Computed values

Crystal; Symmetry; System; Theory; Result
CaZn2As2; P-3m1; Mg substituting for Zn, 1 in 12; DFT (r2SCAN); substitution energy -0.8 eV
CaF2-type cobalt disilicide (110) surface; -; slab thickness = 9.4 Å; MACE-MPA-0 (machine-learned potential); surface energy 1.6 J/m²